Computed values

Sc3O4 (Pm-3m) by r²SCAN -> incompressibility 195 GPa
KBe₄AlAsP₃ (No. 44) by r2SCAN+rVV10 -> incompressibility 59 GPa